DD-r2SCAN gives the Si_As–V_Ga center in zinc-blende gallium(III) arsenide (in its lowest form at each charge) (remark: the pair may not be bound) a defect relaxation volume in charge state -3 at E_F = E_VBM of -11.8 Å³, a relaxation volume at charge -3, Fermi level at the bottom of the conduction band of -66.6 Å³, a sensitivity of the defect formation energy to biaxial tensile strain in the (001) plane, charge state -3, electron chemical potential at the VBM of 63 meV/%, a minimum ∂E_form/∂ε over orientations, uniaxial tension along [110] with lateral relaxation, charge state -3, Fermi level at E_v of 11 meV/% and a max. dE_f/dε over orientations (uniaxial stress ∥ [110], tensile ε > 0, q = -3, E_F = E_VBM) of 52 meV/%.
r2SCAN with HSE06 band edges predicts that Na_Zr in zircon-type ZrSiO4 (remark: the host's gap may be too narrow; the carriers probably lie mostly on the host's atoms) has a transition level (-1/+1) above E_v of 0.91 eV and a transition level (-1/+1) below E_c of 5.54 eV.
r2SCAN+rVV10//rev-vdW-DF2 gives the elementary step SiH3Cl* → SiH3* + Cl* on the Si termination of tetragonal WSi2(112) at 18.5 nm⁻² W precoverage (1.24 nm² cell) (remark: the same calculation in rev-vdW-DF2 missed its lab check on clean surfaces' barriers; an adsorbed state may be short-lived; the layer is metastable; no saddle, as the path falls straight to the products; a reactant or product has no intact minimum) an energy at the proposed path's maximum minus that of the non-interacting adsorbed products of 1.74 eV.
PW6B95-D3(BJ)//ωB97X-D3(BJ) predicts that the formation of ScBr2 and CH3Br from ScBr3 and CH3 via gas-phase abstraction (remark: the same calculation in ωB97M-V missed its lab check on activation energies; the saddle lies below the separated products) has an enthalpy barrier at 298 K with respect to the free reactants on the doublet potential energy surface of 55.2 kJ/mol.
DD-r2SCAN predicts that the Mg_Hf–Ti_Hf center in m-hafnia (net spin 0 μB at charge 0 and 1 μB at charge -1, in a metastable form at charge -1) (remark: one charge is never the lowest (negative U)) has an acceptor level (-1/0) above E_v of 4.03 eV and an acceptor level (-1/0) below E_c of 2.55 eV.
RPBE//rev-vdW-DF2 predicts that Ir(cyclo[CCHCHCHCH])(cod)* → Ir(cod)* + cyclo[CCHCHCHCH]* on Ir(100) (cod: 1,5-cyclooctadiene) (remark: an adsorbate's ring lies on the surface, and has nearly left its metal; only an estimate, as no saddle converged) has an activation energy (E_a) relative to the adsorbed reactant state of 0.28 eV.
r2SCAN-D4/SMD//B3LYP-D4 gives the scission of the Si-N bond of SiF3-NHSiH3 (a Si3N4 model cluster) by HF2⁻ in aqueous solution (1 further explicit water, etchant at 1 mol/L, an alternative to the lowest path found, associative path) (remark: this method missed its lab check; rough, as a constrained structure stands in for a saddle; the vibrations don't confirm a saddle; with so few waters the barrier may be far off; ωB97M-V's Si-N barriers are far below those from measured etch rates) a Gibbs energy of activation at 25 °C taken as the largest increase from the reactants or any preceding minimum of 35.6 kJ/mol.
r2SCAN+rVV10//rev-vdW-DF2 gives HCOO* on Rh(211) at an acac precoverage of 1.7 nm⁻² (1.78 nm² cell, acac: acetylacetonate) (remark: the same calculation in rev-vdW-DF2 missed its lab check on clean surfaces; the slab's lower magnetic state isn't used) a ΔE_f (vs. H2O(g), CH4(g), H2(g)) of 0.78 eV.
PBEsol (partly with r2SCAN force constants) + T-matrix predicts that H_O in α-aluminum oxide (charge +1) (remark: not checked against measurements; the defect's scattering is probably a little low; a charged defect's resonance can depend on the cell's size) has a first (lowest) phonon-scattering resonance frequency, from phase shifts, whether sharp or broad of 10 THz.
ωB97M-V with measured sublimation enthalpies and rev-vdW-DF2's formation energy of the solid predicts that the reaction TaI5(g) + 3/2 [AlI3]2(g) + 7 H2(g) → Al3Ta(s) + 14 HI(g) (remark: this method missed its lab check) has an enthalpy change of the reaction at 298 K of 11.05 eV.
HISS predicts that the Al_Si–Sn_Si center in silicon-I (net spin 1 μB at charge 0 and 0 μB at charge -1) (remark: the pair isn't bound at some charges) has a mass-weighted displacement ΔQ between charge states 0 and -1 of 1.47 amu^½ Å and a max. atomic displacement, 0/-1 of 0.09 Å.
HSE06 predicts that W_i in sinoite (disilicon dinitride oxide) (with the pure elements as reservoirs) (remark: a lower state may be missing; a hybrid suits this metal reservoir poorly; not checked against measurements) has a formation energy (charge +3, Fermi level at VBM) of 0.21 eV.
r2SCAN+rVV10 predicts that hexafluorobutadiene adsorbed on fluorinated bixbyite Y2O3(111), with 3.1 bridging F per nm² (coverage 0.52 per nm², intact) (remark: at best metastable, as a reacted form is lower in r2SCAN+rVV10) has a net Bader charge of the adsorbate of -0.31 e and an adsorbate-induced shift of the vacuum level of 0.57 eV.
ωB97X-D3(BJ) predicts that the TS of the protolysis ReF6(g) + (CH3)2NNH2(g) → Re(CH3N(CH3)NH)F5(g) + HF(g) (doublet path) has an abs(ν_imag) of 886 cm⁻¹, a Hirshfeld charge of the first reactant fragment of -0.55 e and a net spin population on the first reactant fragment of 1.01.
HSE06 gives Ni_Ge in rutile germania in #136 (charge -1, spin 1/2, about D2h symmetry, nucleus: Ge with 6 O at 1.81 to 1.92 Å, 3.43 Å from the atom with the most spin, mean of 4 alike) (remark: the isotropic part lacks core polarization) an isotropic component of the germanium-73 hyperfine tensor of -3.30 MHz and an anisotropic ⁷³Ge hyperfine coupling constant b (A∥ = a + 2b) of -0.26 MHz.
r2SCAN+rVV10 predicts that a lone Ni adatom on biaxially stretched single-layer MoS2 (3% tensile strain) (remark: this method missed its lab check on metal adatoms) has an E_ads (vs. isolated atom, negative = bound) of -3.391 eV.